PET-OMat-S (machine-learned potential) gives CrCu5 in Cmmm (remark: not the ground state) a lowest optical phonon frequency at Γ (imaginary shown as negative) of 145.2 cm⁻¹.
LDA gives Sn3Ge8Pb in P3m1 (remark: without LO-TO splitting) a highest phonon wavenumber at q = 0 (without LO–TO splitting) of 264 cm⁻¹.
r²SCAN gives Ti10PbSi in C2/m a lattice constant a of 8.039 angstrom, a length of lattice vector b of 7.848 angstrom, a c of 6.837 angstrom, a mass per unit volume of 5.752 g cm⁻³, an avg. NN distance r_NN of 2.768 angstrom and a β (conventional cell) of 107.1 degrees.
GGA-PBEsol gives VMo2W3 in P4/mmm a volume of 15.1 A^3/atom.
GGA-PBEsol predicts that LuCuSi in P63mc has a lowest optical phonon frequency at Γ (imaginary shown as negative) of 108.4 cm⁻¹.
PET-OMAD-S (machine-learned potential) predicts that IrCu2Al in P2/m has a volume of 12.7 A^3/atom.
GGA-PBEsol predicts that CaAgYZn in P4mm has a ΔH_f of -0.31 eV atom⁻¹.
GGA-PBEsol gives Hf4MoPd in P4/mmm a ρλ along the c-axis of 16.25 10⁻¹⁶ Ω m².
HSE gives GaP in P-6m2 (remark: doubtful: it includes the strain energy of another functional's geometry) an energy difference ΔE with respect to the zincblende phase of 665.7 meV per atom.
rVV10 gives Ga2AlB2N5 in Imm2 a calculated E_gap of 2.99 eV.
GGA-PBEsol predicts that InAlBi2 in I-42d has a bulk modulus B_0 of 39 GPa.
r2SCAN+rVV10 gives Fe2BC in Amm2 an electronic DOS in a window of about ±0.2 eV centered on the Fermi energy of 0.464 states/eV per atom, an average electron speed at the Fermi level of 3.363 10⁵ m/s, a near-E_F spin polarization of -47.36 % and a maximum local spin moment of 2.714 μB.
HSE06+D3(BJ) predicts that GeBiTe3 in R-3 has a bulk modulus B_0 of 32 GPa.
GGA-PBEsol gives Tl3VSeS3 in R3m a calculated E_gap of 1.51 eV.
optB86b-vdW gives V2CGe in R-3m a volume of 12.0 A^3/atom.
optB88-vdW predicts that TaNi5 in F-43m (+1.2% uniaxial strain along [111]) has an electronic DOS in a window of about ±0.2 eV centered on the Fermi energy of 0.740 states/eV per atom.